DFT results

HISS predicts that O vacancy near the amorphous ZrO2/amorphous Al2O3 interface (0.1 Å into the amorphous Al2O3 from interface 1, at a site bonded to 2 Al + 1 Zr) (remark: one site in one model; a metastable level in HSE06; the same calculation in HSE06 missed its lab check) has a transition level above valence band of amorphous ZrO2 (+1/0) of 4.16 eV.